| Crystal | System | Method | Remark | A_iso(¹³⁹La) [MHz] | ¹³⁹La dipolar hyperfine term A_dip (A∥ = A_iso + 2A_dip) [MHz] |
|---|---|---|---|---|---|
| A-La₂O₃ | Sc-for-La substitution (ScLa), charge -1, spin 1/2, about Cs symmetry, nucleus: La with 7 O at 2.34 to 2.84 Å, with the most spin | HSE06 | hardly checked against measurements for such a metal; the cell is far too small for this state; the orbital term is left out, and may be large; the isotropic part lacks core polarization | 9.96 | 4.73 |